Calculated properties

With r2SCAN meta-GGA, we obtain for Fe2 S4 Ti1 (I-42m, no. 121) a spin polarisation of the current along its most favourable direction of 0.0 %, a maximum altermagnetic spin splitting of 0.00 eV, an average altermagnetic spin splitting of 0.000 eV and an energy of the lowest non-altermagnetic order relative to the lowest altermagnetic order of -0.4 meV per magnetic atom.

Calculations on MnTaO3F (Cc) with r2SCAN+U yield a spin polarisation of the current along its most favourable direction of 0.0 %, a maximum altermagnetic spin splitting of 0.00 eV, an average altermagnetic spin splitting of 0.000 eV and an energy of the lowest non-altermagnetic order relative to the lowest altermagnetic order of -0.5 meV per magnetic atom.